Relaxed structures from a DFT study of one H2 molecule in amorphous GeSe2

They can include metastable forms, forms that only their symmetry keeps from distorting, and reference structures, such as a clean host or a free molecule. Many lattices were held, and may come from another functional. Learned potentials proposed many of the starting structures, and made any amorphous part.

A cell of the film with one added H2 (34 Ge, 2 H and 68 Se atoms), relaxed in r2SCAN+rVV10:
104
Lattice="14.85 -0.4396 0.6758 -0.4417 14.331 0.0771 0.707 0.0677 14.2996" pbc="T T T"
Se 2.863 4.025 0.869
Se 13.365 6.167 0.947
Se 6.673 3.276 0.957
Se 0.171 9.858 0.984
Ge 4.402 2.152 1.359
Se 10.274 3.361 1.526
Ge 12.872 8.422 1.505
Se 8.464 9.698 2.163
Ge 12.193 4.591 2.308
Se 3.418 13.213 2.41
Ge 13.052 1.164 2.602
Se 6.242 6.86 2.629
Se 14.078 3.277 2.849
Ge 8.704 7.24 2.818
Ge 5.498 11.774 2.777
Ge 6.223 4.547 2.926
Se 3.056 8.468 2.921
Ge 0.763 9.017 3.11
Se 10.779 0.915 3.316
Se 1.454 1.606 3.544
Se 11.673 8.928 3.493
Se 14.571 -0.337 3.721
Se 3.988 4.112 3.724
Se 6.603 13.873 3.7
Se 10.529 12.953 4.117
Se 7.838 3.639 4.407
Se 11.157 5.165 4.377
Se 14.674 6.545 4.611
Se 0.504 10.723 4.74
Ge 12.402 7.111 4.823
Ge 8.388 13.236 5.109
Se 3.234 7.958 5.207
Se 4.178 11.801 5.273
Se 8.105 7.52 5.516
Ge 0.976 2.066 5.871
Ge 2.507 10.14 5.876
Ge 4.311 3.59 6.013
Se 8.148 11.077 6.04
Ge 7.599 5.228 6.12
Se 9.239 0.613 6.679
Se 5.191 1.558 6.667
Se 13.502 2.167 6.69
Se 2.056 3.988 6.756
Se 1.265 14.31 6.848
Ge 5.96 11.271 6.857
Se 11.94 7.869 7.019
Se 5.468 5.38 7.133
Ge 9.686 7.235 7.328
Se 5.465 9.052 7.457
Se 9.342 4.909 7.697
Se 0.44 7.326 8.132
Se 2.113 10.862 8.096
Se 12.504 13.071 8.228
Se 5.562 13.078 8.311
Ge 8.016 -0.038 8.604
Ge 13.136 1.025 8.73
H 12.572 5.068 8.818
Ge 5.113 2.603 8.958
Ge 1.512 0.36 9.086
Ge 0.38 9.53 9.083
Se 9.119 8.586 9.204
H 12.418 4.586 9.369
Se 11.163 1.869 9.72
Se 3.877 6.925 9.659
Se 12.942 9.832 9.722
Se 7.305 1.839 9.825
Ge 5.642 8.526 9.771
Se 3.711 0.422 10.084
Se 0.45 6.027 10.089
Se 7.544 7.147 10.184
Se 14.826 1.62 10.324
Ge 13.139 12.126 10.274
Se 8.684 12.871 10.262
Se 0.503 12.779 10.416
Se 5.598 10.679 10.68
Ge 2.127 7.38 11.145
Ge 10.677 0.016 11.161
Se 1.103 9.48 11.339
Se 11.953 7.137 11.351
Se 2.349 3.506 11.587
Se 9.096 4.272 11.905
Se 5.849 4.556 11.867
Se 11.933 12.96 12.121
Ge 3.236 1.426 12.249
Se 9.345 9.837 12.457
Ge 11.055 5.31 12.58
Se 12.866 3.765 12.652
Ge 3.816 4.799 12.983
Ge 5.423 10.646 13.047
Ge 11.108 8.429 13.146
Se 9.912 0.902 13.249
Se 5.421 1.007 13.227
Se 3.279 11.622 13.155
Se 2.749 6.91 13.349
Ge 7.537 5.407 13.49
Se 2.01 0.283 13.928
Ge 11.847 2.11 14.006
Se 5.996 8.609 14.113
Se 12.67 9.904 14.141
Se 7.046 12.072 14.111
Ge 8.037 9.872 14.444
Ge 3.671 13.538 14.455
Se 13.645 0.66 14.582
Se 10.506 6.619 14.562

A cell of the film with one added H2 (34 Ge, 2 H and 68 Se atoms), relaxed in r2SCAN+rVV10:
104
Lattice="14.85 -0.4396 0.6758 -0.4417 14.331 0.0771 0.707 0.0677 14.2996" pbc="T T T"
Se 12.549 0.24 0.664
Se 2.871 3.955 0.877
Se 13.344 6.045 0.909
Se 6.66 3.272 0.969
Se 0.207 9.77 0.991
Ge 4.421 2.103 1.407
Ge 12.916 8.302 1.497
Se 10.205 3.262 1.651
Se 8.493 9.675 2.134
Ge 12.194 4.449 2.301
Se 2.954 12.967 2.352
Se 14.167 3.194 2.638
Se 6.314 6.887 2.607
H 12.316 12.022 2.654
Ge 13.212 1.047 2.817
Ge 8.779 7.229 2.787
Ge 6.249 4.582 2.925
Ge 5.211 11.924 2.895
Se 0.164 0.119 3.004
Se 3.111 8.471 2.958
Se 9.863 -0.189 3.075
Ge 0.792 8.927 3.119
H 12.306 12.094 3.398
Se 11.72 8.781 3.492
Se 1.702 1.788 3.588
Se 6.244 -0.113 3.672
Se 4.022 4.212 3.764
Se 7.862 3.671 4.406
Se 11.267 5.01 4.428
Se 11.52 0.791 4.472
Se 14.753 6.412 4.541
Ge 12.488 6.979 4.816
Se 0.423 10.554 4.811
Ge 7.829 13.805 4.871
Se 3.27 7.889 5.229
Se 3.947 11.839 5.32
Se 8.276 7.524 5.522
Se 7.935 11.495 5.509
Ge 1.119 2.141 5.903
Ge 2.453 10.021 5.93
Ge 4.371 3.72 6.056
Ge 7.686 5.258 6.131
Se 9.012 0.838 6.624
Se 5.189 1.665 6.713
Se 13.634 2.249 6.717
Ge 5.926 11.404 6.713
Se 1.765 0.013 6.771
Se 2.127 4.07 6.849
Se 12.085 7.786 7.011
Se 5.583 5.454 7.197
Ge 9.827 7.197 7.344
Se 5.746 9.145 7.329
Se 9.43 4.876 7.694
Se 0.346 7.216 8.224
Se 2.109 10.709 8.162
Se 12.563 13.086 8.189
Se 5.513 13.119 8.263
Ge 7.939 0.026 8.595
Ge 13.196 1.036 8.714
Ge 5.099 2.683 9.012
Ge 1.546 0.362 9.084
Ge 0.325 9.435 9.146
Se 9.248 8.526 9.232
Se 3.889 7.1 9.574
Se 11.216 1.917 9.662
Ge 5.71 8.645 9.664
Se 12.909 9.82 9.763
Se 7.252 1.826 9.923
Se 3.751 0.461 10.052
Se 7.544 7.168 10.093
Se 8.754 12.914 10.118
Se 0.565 5.941 10.183
Ge 13.166 12.127 10.246
Se 14.854 1.609 10.342
Se 0.533 12.759 10.376
Se 5.797 10.758 10.643
Ge 10.692 0.065 11.103
Ge 2.2 7.393 11.178
Se 12.04 6.998 11.414
Se 1 9.399 11.414
Se 2.381 3.513 11.586
Se 9.128 4.236 11.897
Se 5.87 4.537 11.858
Se 11.928 12.984 12.071
Ge 3.227 1.41 12.226
Se 9.381 9.759 12.448
Ge 11.112 5.179 12.643
Se 12.886 3.573 12.812
Ge 3.858 4.769 13.003
Ge 5.452 10.659 12.996
Se 3.281 11.596 12.971
Se 9.856 0.849 13.21
Ge 11.123 8.326 13.159
Se 5.358 0.931 13.312
Se 2.838 6.903 13.372
Ge 7.572 5.391 13.472
Se 1.879 0.238 13.766
Se 5.996 8.618 14.078
Se 7.051 12.068 14.082
Ge 11.747 1.989 14.171
Se 12.682 9.804 14.164
Ge 8.041 9.869 14.429
Ge 3.489 13.46 14.391
Se 10.516 6.524 14.586

A cell of the film with one added H2 (34 Ge, 2 H and 68 Se atoms), relaxed in r2SCAN+rVV10:
104
Lattice="14.85 -0.4396 0.6758 -0.4417 14.331 0.0771 0.707 0.0677 14.2996" pbc="T T T"
H 9.495 12.821 0.706
Se 6.679 3.267 0.948
Se 2.871 4.025 0.86
Se 13.364 6.153 0.949
Se 0.164 9.852 0.982
Ge 4.407 2.146 1.344
H 9.664 12.393 1.296
Se 10.273 3.342 1.538
Ge 12.868 8.409 1.501
Se 8.465 9.661 2.17
Ge 12.194 4.577 2.312
Se 3.44 13.221 2.407
Ge 13.059 1.15 2.595
Se 6.234 6.846 2.625
Se 14.085 3.264 2.833
Ge 8.697 7.205 2.815
Ge 5.507 11.757 2.773
Ge 6.22 4.534 2.917
Se 3.051 8.466 2.917
Ge 0.759 9.018 3.11
Se 10.799 0.897 3.343
Se 1.465 1.605 3.535
Se 11.663 8.913 3.485
Se 14.589 -0.345 3.707
Se 3.988 4.093 3.716
Se 6.645 13.849 3.674
Se 10.588 12.964 4.217
Se 7.839 3.635 4.4
Se 11.169 5.148 4.388
Se 14.673 6.548 4.619
Se 0.507 10.73 4.735
Ge 12.398 7.106 4.823
Ge 8.403 13.228 5.122
Se 3.233 7.958 5.202
Se 4.184 11.797 5.271
Se 8.096 7.518 5.504
Ge 0.98 2.067 5.86
Ge 2.508 10.139 5.874
Ge 4.312 3.585 6.007
Ge 7.598 5.226 6.111
Se 8.157 11.077 6.067
Se 9.211 0.63 6.676
Se 5.187 1.554 6.667
Se 13.509 2.179 6.678
Se 2.057 3.989 6.745
Se 1.26 14.307 6.839
Ge 5.961 11.27 6.863
Se 11.927 7.879 7.013
Se 5.467 5.379 7.123
Ge 9.677 7.241 7.32
Se 5.462 9.051 7.456
Se 9.342 4.915 7.691
Se 0.404 7.315 8.139
Se 2.105 10.848 8.097
Se 12.49 13.081 8.211
Se 5.552 13.075 8.318
Ge 7.999 -0.03 8.602
Ge 13.134 1.033 8.713
Ge 5.103 2.605 8.955
Ge 1.507 0.357 9.077
Ge 0.361 9.525 9.081
Se 9.106 8.587 9.201
Se 3.862 6.931 9.648
Se 11.171 1.901 9.695
Se 12.925 9.839 9.721
Se 7.292 1.844 9.828
Ge 5.635 8.525 9.77
Se 3.705 0.421 10.076
Se 0.444 6.02 10.098
Se 7.537 7.146 10.185
Se 8.69 12.888 10.248
Se 14.824 1.62 10.31
Ge 13.126 12.137 10.258
Se 0.489 12.778 10.405
Se 5.6 10.678 10.682
Ge 10.675 0.048 11.136
Ge 2.121 7.384 11.143
Se 11.96 7.119 11.337
Se 1.085 9.479 11.338
Se 2.35 3.504 11.583
Se 9.09 4.293 11.882
Se 5.85 4.57 11.857
Se 11.923 12.986 12.104
Ge 3.234 1.422 12.244
Se 9.354 9.834 12.452
Ge 11.058 5.302 12.574
Se 12.868 3.758 12.657
Ge 3.816 4.803 12.975
Ge 11.114 8.417 13.13
Ge 5.433 10.641 13.051
Se 5.423 0.999 13.215
Se 9.891 0.95 13.209
Se 3.285 11.613 13.163
Se 2.751 6.915 13.346
Ge 7.539 5.408 13.487
Se 2.013 0.28 13.927
Ge 11.842 2.106 14.006
Se 6.008 8.601 14.109
Se 12.672 9.891 14.133
Se 7.059 12.06 14.114
Ge 8.049 9.858 14.443
Ge 3.676 13.535 14.454
Se 13.631 0.64 14.577
Se 10.513 6.614 14.554

A cell of the film with one added H2 (34 Ge, 2 H and 68 Se atoms), relaxed in r2SCAN+rVV10:
104
Lattice="14.85 -0.4396 0.6758 -0.4417 14.331 0.0771 0.707 0.0677 14.2996" pbc="T T T"
Se 2.862 4.049 0.886
Se 13.36 6.128 0.92
Se 0.195 9.802 0.926
Se 6.672 3.285 0.973
Ge 4.397 2.17 1.378
Ge 12.88 8.391 1.448
Se 10.266 3.35 1.538
H 12.442 12.06 1.908
H 13.151 11.861 2.045
Se 8.485 9.698 2.141
Ge 12.185 4.583 2.31
Se 3.434 13.25 2.431
Ge 13.072 1.157 2.616
Se 6.25 6.871 2.629
Ge 8.716 7.242 2.803
Ge 5.5 11.791 2.798
Se 14.069 3.28 2.879
Ge 6.23 4.561 2.94
Se 3.06 8.433 2.904
Ge 0.767 8.991 3.07
Se 10.8 0.894 3.332
Se 11.687 8.932 3.432
Se 1.474 1.669 3.583
Se 14.631 -0.308 3.737
Se 3.998 4.135 3.748
Se 6.61 13.884 3.72
Se 10.534 12.938 4.152
Se 7.846 3.644 4.415
Se 11.147 5.183 4.373
Se 14.663 6.539 4.597
Se 0.507 10.724 4.673
Ge 12.395 7.131 4.793
Ge 8.39 13.236 5.129
Se 3.217 7.948 5.197
Se 4.173 11.801 5.276
Se 8.094 7.53 5.496
Ge 2.489 10.134 5.844
Ge 0.99 2.099 5.912
Ge 4.328 3.601 6.034
Se 8.14 11.072 6.047
Ge 7.622 5.237 6.127
Se 9.248 0.609 6.698
Se 5.193 1.557 6.669
Se 13.514 2.194 6.736
Se 1.708 -0.004 6.787
Se 2.082 4.01 6.801
Ge 5.953 11.267 6.864
Se 11.925 7.952 6.967
Se 5.504 5.369 7.169
Ge 9.687 7.282 7.304
Se 5.44 9.05 7.451
Se 9.385 4.954 7.691
Se 0.401 7.296 8.142
Se 2.071 10.854 8.06
Se 12.507 13.072 8.232
Se 5.561 13.078 8.314
Ge 8.018 -0.045 8.617
Ge 13.139 1.02 8.757
Ge 5.114 2.593 8.967
Ge 1.512 0.348 9.107
Ge 0.359 9.509 9.071
Se 9.095 8.631 9.177
Se 3.874 6.908 9.649
Se 11.163 1.869 9.733
Se 12.922 9.818 9.728
Se 7.303 1.828 9.839
Ge 5.631 8.52 9.763
Se 3.711 0.414 10.101
Se 0.441 6.019 10.113
Se 7.554 7.164 10.167
Ge 13.135 12.112 10.274
Se 8.688 12.863 10.271
Se 14.827 1.604 10.358
Se 0.504 12.752 10.413
Se 5.549 10.668 10.679
Ge 2.132 7.378 11.14
Ge 10.678 0.012 11.173
Se 11.9 7.078 11.285
Se 1.115 9.48 11.317
Se 2.34 3.502 11.602
Se 9.062 4.236 11.921
Se 5.838 4.557 11.873
Se 11.943 12.96 12.125
Ge 3.234 1.426 12.261
Se 9.347 9.84 12.435
Se 12.848 3.748 12.646
Ge 11.028 5.276 12.565
Ge 3.807 4.802 12.992
Ge 11.098 8.396 13.085
Ge 5.42 10.644 13.051
Se 5.419 1.022 13.245
Se 3.283 11.632 13.179
Se 9.918 0.877 13.273
Se 2.754 6.922 13.347
Ge 7.525 5.406 13.498
Se 2.014 0.287 13.947
Ge 11.846 2.104 14.021
Se 6.004 8.606 14.107
Se 12.687 9.853 14.06
Se 7.053 12.068 14.094
Ge 8.044 9.871 14.43
Se 10.503 6.612 14.534
Ge 3.678 13.551 14.475
Se 13.666 0.681 14.585

A cell of the film with one added H2 (34 Ge, 2 H and 68 Se atoms), relaxed in r2SCAN+rVV10:
104
Lattice="14.85 -0.4396 0.6758 -0.4417 14.331 0.0771 0.707 0.0677 14.2996" pbc="T T T"
Se 2.91 4.008 0.875
Se 13.396 6.186 0.879
Se 0.227 9.877 0.931
Se 6.697 3.247 0.954
Ge 4.429 2.113 1.335
Ge 12.925 8.444 1.441
Se 10.287 3.387 1.472
Se 8.507 9.69 2.115
Ge 12.213 4.619 2.244
Se 3.371 13.029 2.29
Ge 13.052 1.194 2.56
Se 6.269 6.853 2.592
Ge 5.546 11.74 2.721
Se 14.093 3.302 2.785
Ge 8.735 7.231 2.776
Ge 6.248 4.541 2.912
Se 3.104 8.477 2.874
Ge 0.812 9.034 3.06
Se 10.784 0.94 3.273
Se 11.719 8.947 3.425
Se 1.436 1.658 3.47
Se 6.672 13.863 3.587
Se 14.56 -0.298 3.693
Se 4.031 4.1 3.742
H 4.128 0.697 3.994
Se 10.572 12.984 4.085
Se 11.193 5.193 4.323
Se 7.878 3.658 4.389
Se 14.717 6.562 4.551
H 4.264 0.673 4.728
Se 0.552 10.741 4.691
Ge 12.447 7.135 4.762
Ge 8.414 13.241 5.047
Se 3.281 7.974 5.161
Se 4.224 11.816 5.232
Se 8.158 7.545 5.468
Ge 1.03 2.116 5.816
Ge 2.552 10.154 5.831
Ge 4.373 3.647 6.044
Se 8.183 11.086 5.988
Ge 7.644 5.261 6.088
Se 9.242 0.625 6.623
Se 1.801 0.042 6.715
Se 13.559 2.227 6.667
Se 2.101 4.026 6.739
Se 5.335 1.678 6.784
Ge 6 11.276 6.821
Se 11.99 7.904 6.957
Se 5.513 5.481 7.091
Ge 9.744 7.259 7.277
Se 5.506 9.055 7.413
Se 9.404 4.935 7.65
Se 0.468 7.308 8.124
Se 2.155 10.856 8.057
Se 12.595 13.11 8.166
Se 5.611 13.07 8.296
Ge 8.072 -0.053 8.572
Ge 13.203 1.059 8.692
Ge 1.589 0.407 9.035
Ge 0.424 9.523 9.049
Ge 5.245 2.689 9.053
Se 9.161 8.605 9.154
Se 11.226 1.897 9.67
Se 3.929 6.931 9.658
Ge 5.705 8.524 9.728
Se 12.997 9.859 9.68
Se 7.394 1.781 9.883
Se 3.779 0.494 10.049
Se 0.498 6.03 10.093
Se 7.609 7.145 10.133
Ge 13.222 12.156 10.211
Se 8.801 12.852 10.182
Se 14.89 1.648 10.289
Se 0.591 12.808 10.345
Se 5.759 10.675 10.633
Ge 10.746 0.033 11.101
Ge 2.177 7.391 11.142
Se 11.983 7.136 11.285
Se 1.132 9.484 11.31
Se 2.367 3.532 11.607
Se 9.126 4.282 11.893
Se 5.891 4.58 11.878
Se 12.017 12.992 12.06
Ge 3.253 1.44 12.225
Se 9.395 9.872 12.406
Ge 11.087 5.331 12.546
Se 12.896 3.783 12.614
Ge 3.855 4.81 12.993
Ge 5.479 10.643 12.989
Se 3.334 11.622 12.976
Ge 11.161 8.457 13.076
Se 9.95 0.9 13.185
Se 5.437 1.01 13.21
Se 2.793 6.928 13.352
Ge 7.582 5.397 13.507
Se 2.021 0.244 13.856
Ge 11.868 2.127 13.959
Se 6.041 8.61 14.07
Se 12.731 9.926 14.071
Se 7.078 12.07 14.09
Ge 8.084 9.871 14.395
Ge 3.682 13.49 14.354
Se 13.66 0.675 14.545
Se 10.548 6.667 14.51

A cell of the film with one added H2 (34 Ge, 2 H and 68 Se atoms), relaxed in r2SCAN+rVV10:
104
Lattice="14.85 -0.4396 0.6758 -0.4417 14.331 0.0771 0.707 0.0677 14.2996" pbc="T T T"
H 6.97 0.518 0.583
Se 6.651 3.496 0.949
Se 2.815 4.034 0.883
Se 13.363 6.143 0.984
Se 0.163 9.845 1.006
H 6.889 0.33 1.304
Ge 4.448 2.249 1.363
Ge 12.867 8.403 1.519
Se 10.274 3.342 1.556
Se 8.469 9.734 2.173
Ge 12.178 4.583 2.353
Se 3.47 13.308 2.466
Ge 13.042 1.151 2.638
Se 6.217 6.99 2.714
Ge 8.696 7.285 2.847
Se 14.054 3.268 2.918
Ge 5.48 11.773 2.861
Ge 6.174 4.678 2.956
Se 3.039 8.445 2.954
Ge 0.749 9.008 3.135
Se 10.756 0.865 3.306
Se 11.662 8.924 3.5
Se 1.446 1.613 3.569
Se 3.95 4.19 3.749
Se 14.563 -0.339 3.769
Se 6.583 13.82 3.915
Se 10.528 12.908 4.119
Se 7.794 3.709 4.399
Se 11.127 5.176 4.41
Se 14.653 6.546 4.654
Se 0.503 10.73 4.75
Ge 12.381 7.118 4.851
Se 3.197 7.934 5.241
Ge 8.444 13.196 5.216
Se 4.186 11.781 5.305
Se 8.09 7.563 5.539
Ge 0.975 2.089 5.894
Ge 2.494 10.125 5.9
Ge 4.299 3.633 6.028
Ge 7.583 5.27 6.141
Se 8.2 11.049 6.166
Se 9.31 0.605 6.734
Se 5.184 1.595 6.661
Se 13.502 2.196 6.719
Se 1.706 0.001 6.794
Se 2.045 4.011 6.784
Ge 5.982 11.269 6.899
Se 11.918 7.903 7.038
Se 5.461 5.404 7.174
Ge 9.667 7.272 7.355
Se 5.434 9.062 7.486
Se 9.328 4.945 7.716
Se 2.093 10.856 8.115
Se 0.39 7.321 8.186
Se 12.501 13.092 8.236
Se 5.573 13.108 8.311
Ge 8.029 -0.021 8.631
Ge 13.137 1.042 8.751
Ge 5.107 2.625 8.961
Ge 1.513 0.375 9.111
Ge 0.357 9.535 9.113
Se 9.091 8.616 9.237
Se 11.167 1.895 9.735
Se 3.838 6.945 9.673
Se 12.924 9.846 9.744
Se 7.299 1.863 9.829
Ge 5.609 8.538 9.798
Se 3.707 0.447 10.113
Se 0.428 6.045 10.158
Se 7.521 7.17 10.214
Se 14.822 1.63 10.349
Ge 13.141 12.14 10.278
Se 8.679 12.892 10.297
Se 0.504 12.786 10.426
Se 5.513 10.689 10.701
Ge 10.69 0.035 11.168
Ge 2.113 7.41 11.183
Se 11.926 7.116 11.352
Se 1.091 9.511 11.367
Se 2.34 3.535 11.595
Se 5.824 4.6 11.881
Se 9.072 4.271 11.952
Se 11.944 12.979 12.127
Ge 3.23 1.462 12.277
Se 9.344 9.833 12.479
Ge 11.042 5.301 12.605
Se 12.866 3.772 12.672
Ge 3.793 4.832 13.004
Ge 5.402 10.66 13.073
Se 5.426 1.089 13.238
Ge 11.101 8.415 13.155
Se 3.282 11.682 13.227
Se 9.945 0.904 13.263
Ge 7.524 5.552 13.441
Se 2.741 6.946 13.385
Se 2.036 0.322 13.981
Ge 11.872 2.113 14.033
Se 5.97 8.621 14.137
Se 12.674 9.881 14.147
Se 7.054 12.061 14.092
Ge 8.022 9.873 14.459
Ge 3.716 13.606 14.505
Se 13.678 0.675 14.609
Se 10.511 6.615 14.589

A cell of the film with one added H2 (34 Ge, 2 H and 68 Se atoms), relaxed in r2SCAN+rVV10:
104
Lattice="14.4029 -0.4137 -0.1666 -0.4284 14.7986 0.2895 -0.1702 0.2859 14.8278" pbc="T T T"
Se 12.723 0.096 -0.134
Ge 5.51 6.87 0.266
Se 5.338 4.484 0.532
Se 8.892 5.434 0.502
Se 9.082 12.699 0.842
Se 9.646 1.907 1.012
Se 0.684 12.666 0.957
Se 5.675 11.396 1.105
Ge 6.901 13.395 1.358
Se 12.711 5.059 1.492
Ge 3.394 8.178 1.987
Se 13.55 8.909 2.157
Se 5.666 7.733 2.5
Se 0.706 1.427 2.615
Se 1.853 6.513 2.652
Ge 5.075 4.321 2.894
Ge 12.531 6.914 2.957
Se 2.571 10.11 3.027
Se 11.643 -0.243 3.111
Se 7.439 -0.108 3.059
Ge 4.459 11.528 3.13
Se 4.56 1.982 3.196
Se 3.408 13.627 3.245
Se 7.163 4.714 3.963
Se 10.412 7.26 4.025
Ge 2.322 2.044 4.163
Ge 3.291 5.455 4.164
Ge 13.838 -0.142 4.31
Se -0.229 12.704 4.356
Se 13.804 6.449 4.926
Se 5.997 11.014 4.867
Ge 10.424 0.035 5.072
Ge 1.897 13.311 5.104
Ge 6.718 13.24 5.22
Se 9.344 2.205 5.271
Se 11.378 3.492 5.25
Ge 6.367 1.748 5.379
Se 1.866 4.029 5.357
Se 4.366 6.823 5.762
Ge 11.896 7.488 5.895
Se 2.313 0.581 6.018
Se 12.085 9.854 6.022
Se 8.897 12.841 6.049
Ge 6.115 5.187 6.063
H 8.546 9.452 6.124
Se 1.573 9.983 6.685
Se 5.3 14.397 6.712
Se 12.166 0.368 6.823
H 8.66 9.646 6.836
Se 2.819 11.949 6.859
Se 5.349 3.184 7.064
Se 7.923 6.252 7.163
Ge 11.737 4.18 7.527
Ge 13.905 10.203 7.536
Se 13.944 3.444 7.986
Se 11.44 6.507 7.996
Se 5.126 8.975 8.148
Se 1.69 6.779 8.213
Se -0.161 12.926 8.254
Se 10.499 11.486 8.726
Ge 12.077 13.196 8.657
Ge 10.794 1.004 8.788
Se 8.636 0.081 8.944
Ge 6.756 7.37 8.893
Se 10.227 3.269 9.112
Se 6.689 11.491 9.068
Ge 3.648 7.57 9.364
Se 13.331 9.152 9.582
Ge 8.652 12.618 9.788
Se 2.386 0.282 10.025
Se 5.245 5.93 10.034
Ge 0.585 7.899 10.021
Se 8.583 8.287 10.111
Se 12.373 -0.097 10.205
Se 2.442 4.079 10.26
Ge 0.097 4.4 10.419
Se 5.989 0.063 10.888
Ge 7.342 10.155 10.947
Se 2.536 8.747 11.083
Se 13.7 5.984 11.195
Ge 1.86 2.114 11.468
Se 14.043 2.328 11.9
Se 8.662 11.814 12.028
Ge 3.389 14.571 12.141
Se 9.541 0.499 12.35
Se 5.627 9.394 12.394
Se -0.425 13.493 12.359
Se 7.197 3.414 12.511
Ge 7.227 1.028 12.66
Se 11.008 4.306 12.929
Se 3.324 12.302 12.865
Se 3.128 1.463 13.368
Se 7.007 7.694 13.474
Se 11.32 8.037 13.539
Se 0.438 9.833 13.53
Ge 1.081 12.15 13.614
Ge 8.99 3.702 14.051
Se 11.38 11.316 14.444
Ge 12.968 13.06 14.354
Se 3.305 8.226 14.452
Ge 10.176 0.277 14.62
Ge 11.02 5.97 14.624
Se 6.12 0.669 14.715
Ge 12.844 9.467 14.69

A cell of the film with one added H2 (34 Ge, 2 H and 68 Se atoms), relaxed in r2SCAN+rVV10:
104
Lattice="14.4029 -0.4137 -0.1666 -0.4284 14.7986 0.2895 -0.1702 0.2859 14.8278" pbc="T T T"
Se 12.733 0.09 -0.125
Ge 5.506 6.872 0.238
Se 5.331 4.486 0.506
Se 8.898 5.436 0.482
Se 9.099 12.68 0.846
H 9.017 8.971 0.904
Se 9.653 1.898 1.018
Se 0.674 12.638 0.975
Se 5.701 11.372 1.138
Ge 6.922 13.376 1.374
Se 12.72 5.069 1.474
H 9.066 9.093 1.64
Ge 3.401 8.179 1.972
Se 13.51 8.939 2.143
Se 5.678 7.737 2.47
Se 0.703 1.428 2.603
Se 1.859 6.503 2.612
Ge 5.076 4.325 2.87
Ge 12.536 6.92 2.943
Se 2.576 10.095 3.038
Se 11.642 -0.264 3.12
Se 7.453 -0.115 3.068
Ge 4.464 11.515 3.15
Se 4.563 1.986 3.181
Se 3.421 13.619 3.254
Se 7.17 4.725 3.928
Se 10.427 7.23 4.043
Ge 2.323 2.047 4.147
Ge 3.291 5.46 4.139
Ge 13.844 -0.138 4.309
Se -0.22 12.705 4.364
Se 13.841 6.459 4.892
Se 5.987 11.018 4.905
Ge 10.427 0.016 5.082
Ge 1.905 13.314 5.11
Se 11.405 3.462 5.247
Ge 6.715 13.246 5.234
Se 9.36 2.194 5.282
Se 1.882 4.032 5.347
Ge 6.379 1.774 5.359
Se 4.362 6.847 5.722
Ge 11.933 7.461 5.891
Se 2.318 0.592 6.008
Ge 6.129 5.229 6.022
Se 12.091 9.831 6.029
Se 8.889 12.829 6.069
Se 1.593 9.991 6.717
Se 5.312 14.432 6.718
Se 12.171 0.348 6.832
Se 2.818 11.972 6.883
Se 5.38 3.231 7.046
Se 7.921 6.355 7.097
Ge 11.779 4.151 7.52
Ge 13.907 10.194 7.547
Se 13.977 3.393 7.985
Se 11.498 6.478 7.994
Se 5.088 9.014 8.132
Se 1.672 6.781 8.19
Se -0.162 12.915 8.268
Se 10.493 11.474 8.737
Ge 12.076 13.18 8.671
Ge 10.81 0.994 8.798
Se 8.645 0.089 8.949
Ge 6.739 7.417 8.85
Se 6.683 11.503 9.044
Se 10.265 3.265 9.115
Ge 3.629 7.579 9.338
Se 13.326 9.144 9.593
Ge 8.646 12.621 9.783
Se 2.426 0.26 10.028
Se 5.244 5.943 9.969
Ge 0.569 7.878 10.013
Se 8.566 8.303 10.088
Se 12.38 -0.115 10.218
Se 2.474 4.067 10.249
Ge 0.126 4.369 10.413
Se 6.017 0.038 10.893
Ge 7.321 10.165 10.928
Se 2.52 8.721 11.081
Se 13.702 5.945 11.18
Ge 1.91 2.1 11.463
Se 14.094 2.304 11.906
Se 8.624 11.823 12.026
Ge 3.424 14.548 12.149
Se 9.559 0.486 12.359
Se 5.604 9.384 12.36
Se -0.378 13.521 12.372
Se 7.209 3.395 12.517
Ge 7.245 1.009 12.668
Se 11.019 4.288 12.928
Se 3.347 12.288 12.901
Se 3.18 1.459 13.363
Se 6.981 7.67 13.416
Se 11.351 8.017 13.491
Se 0.441 9.833 13.521
Ge 1.095 12.144 13.629
Ge 9.001 3.69 14.054
Ge 12.979 13.058 14.349
Se 3.299 8.236 14.438
Se 11.383 11.319 14.376
Ge 10.187 0.264 14.63
Ge 11.025 5.97 14.605
Se 6.135 0.641 14.72
Ge 12.838 9.47 14.666
